Computed values

VCr2Fe (space group F-43m) / r²SCAN / density of states at the Fermi level: 0.45 per eV per atom
Au8In2Sn (space group No. 71) / r²SCAN / Au 5d partial density of states at the Fermi level per eV per Au atom: 0.088 / In 5s partial density of states at the Fermi level per eV per In atom: 0.12 / In 5p partial density of states at the Fermi level per eV per In atom: 0.32 / Sn 5s partial density of states at the Fermi level per eV per Sn atom: 0.085 / Sn 5p partial density of states at the Fermi level per eV per Sn atom: 0.50
La3TaO7 (space group No. 65) / r²SCAN / 2p-projected electron count per O site in the occupied bands: 4.8 / band center ε_2p − E_VBM of occupied O states: -1.63 eV
Sc4GaSnC2 (space group No. 187) / r²SCAN / unscreened Drude plasma frequency ħω_p: 4.49 eV / minimum unscreened ħω_p over polarizations: 0.27 eV / energy of the lowest-lying plasmon: 12.95 eV / negative of the ratio of the real to the imaginary part of the permittivity at 633 nm: 0.04 / solar energy absorption of an opaque layer: 47 % / daylight transmittance of a 10 nm film: 34 %
CrMn3Pd12 (space group No. 123) / r²SCAN / enthalpy of formation: -0.31 eV/atom
FeCo3Ir4 (space group No. 139) / r²SCAN / Im ε_inter at ħω = 3 eV: 15 / Im ε_inter at ħω = 5 eV: 7.3
Sc2Pd5Au5 (space group No. 12) / r²SCAN / intensity reflection coefficient at 450 nm: 56 % / intensity reflection coefficient at 550 nm: 54 % / intensity reflection coefficient at 633 nm: 55 % / intensity reflection coefficient at 650 nm: 55 %
UTaN2 (space group No. 62) / r²SCAN / 2p-projected electron count per N site in the occupied bands: 3.9 / centre of gravity of the occupied N 2p states with respect to the Fermi energy: -5.14 eV